First-principles data

crystal; space group; system; functional; result
SnPtS₄; No. 12; 2D form, 2 monolayers; PBE+D3(BJ); "⟨d_NN⟩ 2.427 Å; z_max − z_min of the atomic positions 8.277 Å; mean interlayer d-spacing 5.452 Å"
CuSnO₂; No. 99; 2D form, 2 monolayers; rev-vdW-DF2; "⟨d_NN⟩ 2.021 Å; z_max − z_min of the atomic positions 6.048 Å; mean interlayer d-spacing 4.481 Å"
SnPb₃O₄; No. 107; 2D form, 2 monolayers; rev-vdW-DF2; "⟨d_NN⟩ 2.273 Å; z_max − z_min of the atomic positions 7.594 Å; mean interlayer d-spacing 5.129 Å"
TiO; P-62m; (10-11) surface, 9.5 Å film; DFT (PBEsol); "⟨d_NN⟩ 1.964 Å; separation of the film's two opposite outermost atomic planes 8.768 Å; smallest interatomic separation 1.894 Å"
PtCu (10-11); No. 166; 9.2 Å thick film; DFT-LDA; "⟨d_NN⟩ 2.489 Å; separation of the film's two opposite outermost atomic planes 8.363 Å; smallest interatomic separation 2.415 Å"
ilmenite-type potassium metaantimonate (11-20); -; 5.5 Å thick film; DFT (PBE); "⟨d_NN⟩ 2.080 Å; separation of the film's two opposite outermost atomic planes 5.369 Å; smallest interatomic separation 1.872 Å"
HfTi₂N₂O (110); No. 107; 4.3 Å thick film; DFT-LDA; "⟨d_NN⟩ 2.076 Å; separation of the film's two opposite outermost atomic planes 2.412 Å; smallest interatomic separation 2.022 Å"
BiScSTe₂; No. 160; 2D form, 2 monolayers; PBE+D3(BJ); "⟨d_NN⟩ 2.866 Å; z_max − z_min of the atomic positions 16.69 Å; mean interlayer d-spacing 9.835 Å"
WC-type niobium nitride (11-20); -; 10.3 Å thick film; DFT (PBEsol); "⟨d_NN⟩ 2.152 Å; separation of the film's two opposite outermost atomic planes 8.614 Å; smallest interatomic separation 2.045 Å"
CsNa₂BO₃ (100); No. 59; 8.8 Å thick film; DFT (PBE); "⟨d_NN⟩ 1.905 Å; separation of the film's two opposite outermost atomic planes 7.845 Å; smallest interatomic separation 1.377 Å"
ε-tantalum nitride (10-10); No. 189; 12.0 Å thick film; DFT (PBEsol); "⟨d_NN⟩ 2.077 Å; separation of the film's two opposite outermost atomic planes 10.13 Å; smallest interatomic separation 2.039 Å"
Zr₂Si₃Ge (100); No. 5; 4.5 Å thick film; DFT (PBE); "⟨d_NN⟩ 2.537 Å; separation of the film's two opposite outermost atomic planes 2.582 Å; smallest interatomic separation 2.396 Å"